Simulation summary

compound, functional, remark, result
amorphous (ZrO₂)₀.₅₇₁(Bi₂O₃)₀.₁₄₃(TiO₂)₀.₂₈₆, r2SCAN+rVV10, a learned potential made the glass; this method failed its lab check; its conductivities tend to be low, Allen-Feldman thermal conductivity (100 K) 0.389 W/(m K); Allen-Feldman thermal conductivity (150 K) 0.563 W/(m K); Allen-Feldman thermal conductivity (200 K) 0.692 W/(m K); Allen-Feldman thermal conductivity (250 K) 0.783 W/(m K); Allen-Feldman thermal conductivity (400 K) 0.925 W/(m K); Allen-Feldman thermal conductivity (500 K) 0.968 W/(m K)
amorphous Si₆₅N₃₀O₅ (mass density 2.504 g cm⁻³), r2SCAN+rVV10, a learned potential made the glass; this method failed its lab check; its conductivities tend to be low, Allen-Feldman thermal conductivity (100 K) 0.418 W/(m K); Allen-Feldman thermal conductivity (150 K) 0.601 W/(m K); Allen-Feldman thermal conductivity (200 K) 0.718 W/(m K); Allen-Feldman thermal conductivity (250 K) 0.794 W/(m K); Allen-Feldman thermal conductivity (400 K) 0.906 W/(m K); Allen-Feldman thermal conductivity (500 K) 0.939 W/(m K)
amorphous (Ta₂O₅)₀.₄₂₉(BaO)₀.₅₇₁, r2SCAN+rVV10, a learned potential made the glass; this method failed its lab check; its conductivities tend to be low, Allen-Feldman thermal conductivity (100 K) 0.288 W/(m K); Allen-Feldman thermal conductivity (150 K) 0.357 W/(m K); Allen-Feldman thermal conductivity (200 K) 0.406 W/(m K); Allen-Feldman thermal conductivity (250 K) 0.443 W/(m K); Allen-Feldman thermal conductivity (400 K) 0.505 W/(m K); Allen-Feldman thermal conductivity (500 K) 0.525 W/(m K)
amorphous In₁₃Ge₂₅Se₆₂, r2SCAN+rVV10, a learned potential made the glass; this method failed its lab check; its conductivities tend to be low, Allen-Feldman thermal conductivity (600 K) 0.178 W/(m K)
amorphous (Al₂O₃)₀.₅₁₃(Li₂O)₀.₁₆₈(SrO)₀.₃₁₉, r2SCAN+rVV10, a learned potential made the glass; this method failed its lab check; its conductivities tend to be low, Allen-Feldman thermal conductivity (600 K) 1.19 W/(m K)
amorphous C83Si17 at 2.318 g/cm³, r2SCAN+rVV10, a learned potential made the glass; this method failed its lab check; its conductivities tend to be low, Allen-Feldman thermal conductivity (100 K) 0.420 W/(m K); Allen-Feldman thermal conductivity (150 K) 0.700 W/(m K); Allen-Feldman thermal conductivity (200 K) 0.934 W/(m K); Allen-Feldman thermal conductivity (250 K) 1.12 W/(m K); Allen-Feldman thermal conductivity (400 K) 1.48 W/(m K); Allen-Feldman thermal conductivity (500 K) 1.61 W/(m K)
amorphous Sb28Ge22Si20Te30, r2SCAN+rVV10, a learned potential made the glass; this method failed its lab check; its conductivities tend to be low, Allen-Feldman thermal conductivity (600 K) 0.157 W/(m K)
amorphous In₁₀Se₁₉S₇₁, r2SCAN+rVV10, a learned potential made the glass; this method failed its lab check; its conductivities tend to be low, Allen-Feldman thermal conductivity (100 K) 0.134 W/(m K); Allen-Feldman thermal conductivity (150 K) 0.143 W/(m K); Allen-Feldman thermal conductivity (200 K) 0.146 W/(m K); Allen-Feldman thermal conductivity (250 K) 0.148 W/(m K); Allen-Feldman thermal conductivity (400 K) 0.151 W/(m K); Allen-Feldman thermal conductivity (500 K) 0.151 W/(m K)
amorphous Sb₃₆Te₃₉Se₂₅, r2SCAN+rVV10, a learned potential made the glass; this method failed its lab check; its conductivities tend to be low, Allen-Feldman thermal conductivity (600 K) 0.167 W/(m K)
amorphous As₃₀S₇₀ (at.%), r2SCAN+rVV10, a learned potential made the glass; this method failed its lab check; its conductivities tend to be low, Allen-Feldman thermal conductivity (600 K) 0.182 W/(m K)
amorphous (SiO₂)₀.₈₂₄(Al₂O₃)₀.₁₇₆, r2SCAN+rVV10, a learned potential made the glass; this method failed its lab check; its conductivities tend to be low, Allen-Feldman thermal conductivity (600 K) 1.18 W/(m K)
amorphous Sn47Ga25Zn23In5 oxide, r2SCAN+rVV10, a learned potential made the glass; this method failed its lab check; its conductivities tend to be low, Allen-Feldman thermal conductivity (100 K) 0.456 W/(m K); Allen-Feldman thermal conductivity (150 K) 0.604 W/(m K); Allen-Feldman thermal conductivity (200 K) 0.707 W/(m K); Allen-Feldman thermal conductivity (250 K) 0.778 W/(m K); Allen-Feldman thermal conductivity (400 K) 0.889 W/(m K); Allen-Feldman thermal conductivity (500 K) 0.923 W/(m K)
amorphous Ge₁₅Se₈₅, r2SCAN+rVV10, a learned potential made the glass; this method failed its lab check; its conductivities tend to be low, Allen-Feldman thermal conductivity (100 K) 0.120 W/(m K); Allen-Feldman thermal conductivity (150 K) 0.126 W/(m K); Allen-Feldman thermal conductivity (200 K) 0.129 W/(m K); Allen-Feldman thermal conductivity (250 K) 0.130 W/(m K); Allen-Feldman thermal conductivity (400 K) 0.132 W/(m K); Allen-Feldman thermal conductivity (500 K) 0.132 W/(m K)
amorphous (Al₂O₃)₀.₃₇(BaO)₀.₃₄₂(SiO₂)₀.₂₁₉(ZrO₂)₀.₀₆₈, r2SCAN+rVV10, a learned potential made the glass; this method failed its lab check; its conductivities tend to be low, Allen-Feldman thermal conductivity (100 K) 0.338 W/(m K); Allen-Feldman thermal conductivity (150 K) 0.470 W/(m K); Allen-Feldman thermal conductivity (200 K) 0.564 W/(m K); Allen-Feldman thermal conductivity (250 K) 0.632 W/(m K); Allen-Feldman thermal conductivity (400 K) 0.748 W/(m K); Allen-Feldman thermal conductivity (500 K) 0.787 W/(m K)
amorphous Sb₃₂Se₆₃S₅, r2SCAN+rVV10, a learned potential made the glass; this method failed its lab check; its conductivities tend to be low, Allen-Feldman thermal conductivity (600 K) 0.169 W/(m K)
amorphous Ge₅Se₂₄S₇₁, r2SCAN+rVV10, a learned potential made the glass; this method failed its lab check; its conductivities tend to be low, Allen-Feldman thermal conductivity (600 K) 0.137 W/(m K)
amorphous Ga₁₃Se₈₇, r2SCAN+rVV10, a learned potential made the glass; this method failed its lab check; its conductivities tend to be low, Allen-Feldman thermal conductivity (600 K) 0.147 W/(m K)
amorphous HfO₁.₁₉₅N₀.₅₃₇, r2SCAN+rVV10, a learned potential made the glass; this method failed its lab check; its conductivities tend to be low, Allen-Feldman thermal conductivity (600 K) 0.981 W/(m K)
a-In0.84Si0.1Sn0.06Ox, r2SCAN+rVV10, a learned potential made the glass; this method failed its lab check; its conductivities tend to be low, Allen-Feldman thermal conductivity (100 K) 0.425 W/(m K); Allen-Feldman thermal conductivity (150 K) 0.551 W/(m K); Allen-Feldman thermal conductivity (200 K) 0.636 W/(m K); Allen-Feldman thermal conductivity (250 K) 0.693 W/(m K); Allen-Feldman thermal conductivity (400 K) 0.780 W/(m K); Allen-Feldman thermal conductivity (500 K) 0.805 W/(m K)
amorphous (SnO₂)₀.₅₁(ZnO)₀.₄₉, r2SCAN+rVV10, a learned potential made the glass; this method failed its lab check; its conductivities tend to be low, Allen-Feldman thermal conductivity (600 K) 0.922 W/(m K)
"amorphous Si₄₅N₅₅ (at.%, mass density 2.805 g cm⁻³)", r2SCAN+rVV10, a learned potential made the glass; this method failed its lab check; its conductivities tend to be low, Allen-Feldman thermal conductivity (600 K) 1.76 W/(m K)
amorphous Si50H40N10 at 1.798 g/cm³, r2SCAN+rVV10, a learned potential made the glass; the alloy has partly unmixed; this method failed its lab check; its conductivities tend to be low, Allen-Feldman thermal conductivity (600 K) 0.457 W/(m K)
amorphous Ge28S52Se20, r2SCAN+rVV10, a learned potential made the glass; this method failed its lab check; its conductivities tend to be low, Allen-Feldman thermal conductivity (100 K) 0.143 W/(m K); Allen-Feldman thermal conductivity (150 K) 0.158 W/(m K); Allen-Feldman thermal conductivity (200 K) 0.165 W/(m K); Allen-Feldman thermal conductivity (250 K) 0.170 W/(m K); Allen-Feldman thermal conductivity (400 K) 0.176 W/(m K); Allen-Feldman thermal conductivity (500 K) 0.177 W/(m K)
amorphous (SiO₂)₀.₆₇₉(Al₂O₃)₀.₁₆₇(B₂O₃)₀.₀₆₈(TiO₂)₀.₀₈₆, r2SCAN+rVV10, a learned potential made the glass; the cells have voids; this method failed its lab check; its conductivities tend to be low, Allen-Feldman thermal conductivity (100 K) 0.436 W/(m K); Allen-Feldman thermal conductivity (150 K) 0.611 W/(m K); Allen-Feldman thermal conductivity (200 K) 0.735 W/(m K); Allen-Feldman thermal conductivity (250 K) 0.824 W/(m K); Allen-Feldman thermal conductivity (400 K) 0.982 W/(m K); Allen-Feldman thermal conductivity (500 K) 1.04 W/(m K)
amorphous (SiO₂)₀.₅₈(MgO)₀.₄₂, r2SCAN+rVV10, a learned potential made the glass; this method failed its lab check; its conductivities tend to be low, Allen-Feldman thermal conductivity (100 K) 0.503 W/(m K); Allen-Feldman thermal conductivity (150 K) 0.728 W/(m K); Allen-Feldman thermal conductivity (200 K) 0.881 W/(m K); Allen-Feldman thermal conductivity (250 K) 0.988 W/(m K); Allen-Feldman thermal conductivity (400 K) 1.16 W/(m K); Allen-Feldman thermal conductivity (500 K) 1.22 W/(m K)
amorphous As₂₅Sb₁₄Se₆₁, r2SCAN+rVV10, a learned potential made the glass; this method failed its lab check; its conductivities tend to be low, Allen-Feldman thermal conductivity (100 K) 0.135 W/(m K); Allen-Feldman thermal conductivity (150 K) 0.143 W/(m K); Allen-Feldman thermal conductivity (200 K) 0.147 W/(m K); Allen-Feldman thermal conductivity (250 K) 0.149 W/(m K); Allen-Feldman thermal conductivity (400 K) 0.151 W/(m K); Allen-Feldman thermal conductivity (500 K) 0.151 W/(m K)
"amorphous C₈₄H₁₆ (at.%, mass density 2.665 g cm⁻³)", r2SCAN+rVV10, a learned potential made the glass; the glass is under strong stress; this method failed its lab check; its conductivities tend to be low, Allen-Feldman thermal conductivity (600 K) 2.80 W/(m K)
amorphous Ge₉As₂₄Sb₂₁Se₄₆, r2SCAN+rVV10, a learned potential made the glass; this method failed its lab check; its conductivities tend to be low, Allen-Feldman thermal conductivity (600 K) 0.147 W/(m K)
amorphous (SiO₂)₀.₇₂(CaO)₀.₂₈, r2SCAN+rVV10, a learned potential made the glass; this method failed its lab check; its conductivities tend to be low, Allen-Feldman thermal conductivity (600 K) 0.969 W/(m K)
amorphous Ge₃₆Sb₁₆Te₃₁Se₁₇, r2SCAN+rVV10, a learned potential made the glass; this method failed its lab check; its conductivities tend to be low, Allen-Feldman thermal conductivity (100 K) 0.155 W/(m K); Allen-Feldman thermal conductivity (150 K) 0.163 W/(m K); Allen-Feldman thermal conductivity (200 K) 0.166 W/(m K); Allen-Feldman thermal conductivity (250 K) 0.167 W/(m K); Allen-Feldman thermal conductivity (400 K) 0.168 W/(m K); Allen-Feldman thermal conductivity (500 K) 0.169 W/(m K)
amorphous Si90H10 at 2.199 g/cm³, r2SCAN+rVV10, a learned potential made the glass; this method failed its lab check; its conductivities tend to be low, Allen-Feldman thermal conductivity (100 K) 0.400 W/(m K); Allen-Feldman thermal conductivity (150 K) 0.520 W/(m K); Allen-Feldman thermal conductivity (200 K) 0.588 W/(m K); Allen-Feldman thermal conductivity (250 K) 0.628 W/(m K); Allen-Feldman thermal conductivity (400 K) 0.681 W/(m K); Allen-Feldman thermal conductivity (500 K) 0.695 W/(m K)
amorphous Hf86La14 oxide, r2SCAN+rVV10, a learned potential made the glass; this method failed its lab check; its conductivities tend to be low, Allen-Feldman thermal conductivity (600 K) 0.973 W/(m K)